Calculated properties

zinc-blende gallium antimonide, gold interstitial / DD-RSH-CAM (remark: an unsure finite-size correction; a lower state may be missing; a charge may not be stable; this method missed its lab check on levels) / zero-phonon transition energy for hole capture by the q = 0 defect: 0.78 eV